Calculated properties

Na2Ti2Sb2O (I4/mmm) by r²SCAN+rVV10 -> elongation ratio of the Wulff shape 1, flatness of the Wulff polyhedron 2.37, surface area fraction of the dominant form on the equilibrium crystal shape 50 %, weighted surface energy of the Wulff shape 0.61 J/m^2, nanoparticle formation energy (size 5 nm) -1.151 eV atom⁻¹, sphericity Ψ of the equilibrium particle shape 0.82
SrInBi2 (P4/nmm), (102) surface by r²SCAN+rVV10 -> surface energy σ 0.42 J/m^2
monoclinic tetraboron carbide(11$\bar{1}$) surface (Cm) by r²SCAN (remark: may be polar) -> surface energy σ 3.52 J/m^2
BaZn2As2 (P-3m1), (01-11) surface by r²SCAN -> surface energy σ 0.34 J/m^2
tetragonal ZnHgGe$_{2}$As$_{4}$ (I$\bar{4}$) by r²SCAN+rVV10 -> E$_{form}$ -0.10 eV atom⁻¹
rhombohedral Ga$_{4}$AuPd$_{3}$(11$\bar{2}$3) surface (R3) by r²SCAN -> surface energy σ 1.10 J/m^2
MgZn4S5 (Cmc21) by DD-r²SCANH with spin-orbit coupling -> E$_{g}$^dir − E$_{g}$ (DD-r2SCANH) 0.00 eV
ilmenite-type ZnSnO3 (R-3) by HSE06 with spin-orbit coupling where it matters, at 300 K -> HSE06 hole DOS mass 13.61 mₑ
chalcopyrite silver aluminium telluride by DD-RSH-CAM with spin-orbit coupling -> calculated energy band gap 2.29 eV [observed: band gap 2.2 eV (chalcopyrite)]
orthorhombic AlPt$_{5}$Mn$_{2}$ (Cmmm) by r²SCAN -> density 15.59 g/cm^3, decomposition energy (negative if stable) -13 meV/atom, cohesive energy per atom 5.56 eV atom⁻¹, total density of states (TDOS) at E$_{F}$ 0.24 per eV per atom
monoclinic CdAg$_{2}$GeTeSe$_{3}$(010) surface (Cm) by RPBE (remark: on (010), next to Ag, Cd and Se) -> RPBE energy of H$_{2}$ fragments coadsorbed on neighboring sites 0.47 eV
Ta3Ga2 (P4/mbm), (310) surface by r²SCAN -> surface energy σ 2.61 J/m^2